Formula; Symmetry; Method; Remark; Highest zone-center phonon [cm⁻¹]
Ba1 O6 Sr1 Zr2; I-42m, no. 121; rigid-ion Morse (force field); without LO-TO splitting; 943
Pb2 Se2 Sn1 Te1; Imm2, no. 44; PET-OMat-S (machine-learned potential); without LO-TO splitting; 121